| compound | space group | system | functional | remark | result |
|---|---|---|---|---|---|
| Ti5NbAl6 | Immm | - | HSE06 | - | DOS within ~0.4 eV of E<sub>F</sub> 0.523 states/eV per atom |
| rhombohedral Pd<sub>6</sub>AuSn<sub>12</sub> | R-3 | Au<sub>Sn</sub><sup>×</sup> (4-fold site), supercell size: 38 atoms | MS-PBEl | - | DOS within ~0.4 eV of E<sub>F</sub> 0.435 states/eV per atom |
| tetragonal MgRh<sub>2</sub>Al | P4/mmm | - | HSE06 | - | DOS within ~0.4 eV of E<sub>F</sub> 0.237 states/eV per atom |
| Y3Cu8Ga | Cm | Sc substituting for Y (next to 12 Cu, 1 Ga and 3 Y), 1 in 9 | r²SCAN | - | DOS within ~0.4 eV of E<sub>F</sub> 0.517 states/eV per atom |
| orthorhombic V<sub>5</sub>Au | Cmmm | - | HSE06 | - | DOS within ~0.4 eV of E<sub>F</sub> 0.668 states/eV per atom |
| trigonal Ta<sub>2</sub>Ru | P-3m1 | Os<sub>Ru</sub>, 1 out of 12 | BEEF-vdW | - | DOS within ~0.4 eV of E<sub>F</sub> 0.537 states/eV per atom |
| orthorhombic VCr<sub>2</sub>AlB<sub>4</sub> | Pmmm | Fe<sub>Cr</sub>, 1 out of 8 | r²SCAN | - | DOS within ~0.4 eV of E<sub>F</sub> 0.365 states/eV per atom |
| tetragonal Nb<sub>8</sub>AgAu<sub>23</sub> | I4mm | - | r2SCAN+SOC | - | DOS within ~0.4 eV of E<sub>F</sub> 0.530 states/eV per atom |
| tetragonal Mg<sub>2</sub>Pt<sub>9</sub>Ag | P4/mmm | Cu<sub>Mg</sub>, 1 out of 4 | r²SCAN | - | DOS within ~0.4 eV of E<sub>F</sub> 0.759 states/eV per atom |
| monoclinic Sc<sub>2</sub>Ag | C2/m | - | r2SCAN-L | - | DOS within ~0.4 eV of E<sub>F</sub> 1.460 states/eV per atom |
| orthorhombic Hf<sub>2</sub>TiNbSi<sub>8</sub> | C222 | Nb<sub>Hf</sub><sup>×</sup>, supercell size: 36 atoms | r2SCAN+SOC | - | DOS within ~0.4 eV of E<sub>F</sub> 0.242 states/eV per atom |
| TaNb2Mo3 | Cmmm | Hf substituting for Mo (next to 4 Mo and 4 Nb), 1 in 12 | BEEF-vdW | - | DOS within ~0.4 eV of E<sub>F</sub> 0.871 states/eV per atom |
| trigonal TaFeB | P31m | P<sub>B</sub> (6-fold site), 1 out of 9 | PBEsol | - | DOS within ~0.4 eV of E<sub>F</sub> 0.575 states/eV per atom; maximum local spin moment 0.001 μ_B |
| layered perovskite Sr2RuO4 | I4/mmm | H substituting for O (next to 1 Ru), 1 in 20 | r²SCAN | doubtful: the average over energy may be far from the value at the Fermi level itself, and can even change the other way | DOS within ~0.4 eV of E<sub>F</sub> 0.466 states/eV per atom |
| orthorhombic Zr<sub>3</sub>Pd<sub>4</sub>P<sub>4</sub> | Immm | Vac<sub>P</sub><sup>×</sup> (8-fold site), supercell size: 33 atoms | HISS | - | DOS within ~0.4 eV of E<sub>F</sub> 0.248 states/eV per atom |
| orthorhombic Sc<sub>7</sub>Ga<sub>3</sub>N<sub>2</sub> | Cmmm | Ga<sub>N</sub><sup>×</sup>, supercell size: 24 atoms | PBEsol | - | DOS within ~0.4 eV of E<sub>F</sub> 0.627 states/eV per atom |
| orthorhombic Ca<sub>2</sub>AgGa<sub>6</sub>Sn | C222 | Sr<sub>Ca</sub>, 1 out of 6 | SOGGA11 | - | DOS within ~0.4 eV of E<sub>F</sub> 0.232 states/eV per atom |
| orthorhombic BaPdRhCd | Pmn2<sub>1</sub> | - | v2-sregTM | - | DOS within ~0.4 eV of E<sub>F</sub> 0.642 states/eV per atom |
| trigonal PuH<sub>3</sub> | P-3m1 | Y<sub>Pu</sub>, 1 out of 12 | EV93 | - | DOS within ~0.4 eV of E<sub>F</sub> 0.685 states/eV per atom; spin polarization around the Fermi energy 9.76 %; total spin moment per cell 5.057 μ_B; maximum local spin moment 4.885 μ_B |
| trigonal La<sub>9</sub>In<sub>3</sub>C<sub>2</sub> | P-3m1 | Vac<sub>C</sub><sup>×</sup>, supercell size: 28 atoms | r2SCAN+SOC | - | DOS within ~0.4 eV of E<sub>F</sub> 0.879 states/eV per atom |
| YPtSi | Pnma | - | HSE06 | - | DOS within ~0.4 eV of E<sub>F</sub> 0.310 states/eV per atom |
| tetragonal Ti<sub>4</sub>NiAg | P4/mmm | - | vdW-DF-cx | - | DOS within ~0.4 eV of E<sub>F</sub> 0.795 states/eV per atom |
| tetragonal Ba<sub>3</sub>MgAg<sub>2</sub> | P4/mmm | Pt<sub>Ag</sub>, 1 out of 8 | PBEsol | - | DOS within ~0.4 eV of E<sub>F</sub> 0.856 states/eV per atom |
| tetragonal TaIr | P4/mmm | - | WC | - | DOS within ~0.4 eV of E<sub>F</sub> 0.750 states/eV per atom |
| Hf2ZrPd9 | P4/mmm | neutral Pd vacancy (site 4 of 4), 24-atom cell | r²SCAN | doubtful: the average over energy may be far from the value at the Fermi level itself, and can even change the other way | DOS within ~0.4 eV of E<sub>F</sub> 0.427 states/eV per atom |
| orthorhombic ZrNiPt<sub>7</sub> | Fmm2 | - | PBEsol | - | DOS within ~0.4 eV of E<sub>F</sub> 0.904 states/eV per atom; spin polarization around the Fermi energy -7.67 %; maximum local spin moment 0.288 μ_B; mixing energy relative to ZrPt<sub>8</sub> and ZrNi<sub>8</sub> in the I4/mmm structure -20.49 meV atom⁻¹ |
| LaPt4Zn2Al | R-3m | neutral Pt-on-La antisite, 32-atom cell | PBEsol | - | DOS within ~0.4 eV of E<sub>F</sub> 0.402 states/eV per atom |
| Rh3Ni | Pmmm | neutral Ni-on-Rh antisite (next to 2 Ni and 10 Rh), 32-atom cell | PBEsol | - | DOS within ~0.4 eV of E<sub>F</sub> 1.608 states/eV per atom; spin polarization around the Fermi energy -1.42 %; total spin moment per cell 1.689 μ_B; maximum local spin moment 0.164 μ_B |
| monoclinic Ti<sub>2</sub>Pt<sub>6</sub>Cu<sub>3</sub>Ag | Cm | - | r²SCAN | - | DOS within ~0.4 eV of E<sub>F</sub> 0.402 states/eV per atom; mixing energy relative to TiPt<sub>3</sub>Ag<sub>2</sub> and TiPt<sub>3</sub>Cu<sub>2</sub> in the Cmmm structure 17.08 meV atom⁻¹ |
| tetragonal ScPd<sub>5</sub>Te | P4/mmm | S<sub>Te</sub>, 1 out of 4 | r²SCAN | - | DOS within ~0.4 eV of E<sub>F</sub> 0.357 states/eV per atom |
| hexagonal SrNi<sub>3</sub>Al<sub>2</sub> | P6/mmm | - | r²SCAN | - | DOS within ~0.4 eV of E<sub>F</sub> 0.417 states/eV per atom |
| tetragonal MgLa<sub>9</sub>Sn<sub>2</sub> | P4/mmm | Mg<sub>La</sub><sup>×</sup> (site 2 of 4), supercell size: 24 atoms | r2SCAN+SOC | - | DOS within ~0.4 eV of E<sub>F</sub> 1.193 states/eV per atom |